Ta on the Mo site in wolframite-type MoNiO4 (P2/c, no. 13) (1 out of 4) was studied in Hartree-Fock, where its highest spin magnetic moment among all atomic sites equals 1.871 μ_B.

Within DFT-r2SCAN, Ca5Se6Sr (P-62m, no. 189) is found to have a heat of formation of -2.17 eV per atom.

A neutral Pb vacancy (site 2 of 2) in Mg2Pb3S5 (C2/m, no. 12) (pure-element reservoirs, 40-atom supercell) was studied in DFT-PBEsol, where its formation energy equals 1.96 eV.

Within DFT (LDA), a neutral Mg vacancy in AgMg2Sc3 (P4/mmm, no. 123) (pure-element reservoirs, 24-atom supercell) (remark: doubtful: it includes the strain energy of another functional's geometry) is found to have a formation energy of 1.99 eV.

a (100)-oriented AsSc4Te3 surface (I4/mmm, no. 139) (8.5 Å thick film) was studied in HSEsol (remark: doubtful), where its N(E) within ~0.2 eV of E_F equals 0.483 states/eV per atom.

Within PET-OMAD-S (machine-learned potential), Mg2Ir3Zn6 (C2/m) is found to have a heat of formation of -0.25 eV per atom.

Within MS-PBEl, a (110)-oriented RuV8 surface (I4/mmm, no. 139) (12.6 Å thick film) (remark: doubtful: it includes the strain energy of another functional's geometry) is found to have a surface energy per unit area of 2.92 J/m².

Within DFT-HSE06, a neutral Sn interstitial in B12CaSn (Fm-3m, no. 225) (pure-element reservoirs, 56-atom supercell) (remark: doubtful: it includes the strain energy of another functional's geometry) is found to have a formation energy of 5.99 eV.

a (100)-oriented Fe3Mn2Ni2 surface (C2/m, no. 12) (4.9 Å thick film) was studied in DFT-PBEsol (remark: not the ground state), where its electron work function equals 4.62 eV.

a (100)-oriented Ag2GeO3 surface (Cmc2_1, no. 36) (9.7 Å thick film) was studied in DFT-HSE06, where its electron affinity (EA) equals 4.43 eV.

Ti on the In site in Al2BInN4 (P-42m, no. 111) (1 out of 8) was studied in DFT-r2SCAN, where its energy of substitution equals -3.03 eV.

Al on the Ni site in F2Ni (Cmmm, no. 65) (1 out of 8) was studied in DFT-r2SCAN (remark: doubtful: the moment doesn't fit the electron count, so bands are partly filled on this k-mesh), where its calculated max. energy gap near E_F equals 2.574 eV and its calculated energy of the lowest unoccupied state relative to the highest occupied state equals 0.000 eV. Experiment gives undoped F2Ni (P42/mnm) a band gap of 9.0 eV.

Within DFT-PBEsol, Bi3In4O8Sb (R-3m, no. 166) is found to have a largest normal-mode wavenumber at the simulation cell's Brillouin-zone center of 515.3 1/cm and an excess enthalpy over a mechanical mixture of R-3m InBiO2 and R-3m InSbO2 of -1.872 meV per atom.

A (11-20) surface slab of AgInSe2 (approximately 9 Å thick, indexed in the ordered unit cell, with Te on the outermost Se sites) was studied in HISS, where its calculated bandgap equals 1.73 eV.

a (100)-oriented MoV6 surface (C2/m, no. 12) (8.9 Å thick film) was studied in DFT-HSE06 (remark: doubtful: it includes the strain energy of another functional's geometry), where its surface energy per unit area equals 2.96 J/m².

Br5ClKMgSb (P1, no. 1) was studied in DFT-PBEsol, where its V/N equals 33.3 Å³/atom.